DFT results

When Hf2FeIr3 in Cmmm, no. 65 (+1.5% [001] uniaxial strain) is calculated with N12, the cell volume per atom is 15.3 Å3/atom. We ran SevenNet-0 (machine-learned potential) on Al3Ga2P2As3 in Cm, no. 8 and found that its formation enthalpy is -0.49 eV atom⁻¹. We ran PET-MAD-S 1.6 (machine-learned potential) on SrAu4Sb2 in R-3m, no. 166 (remark: without LO-TO splitting) and found that its highest phonon wavenumber at q = 0 (without LO–TO splitting) is 139 cm⁻¹. When TiNiAl4 in F222, no. 22 is calculated with DFT (r2SCAN), the cell volume per atom is 14.8 Å3/atom.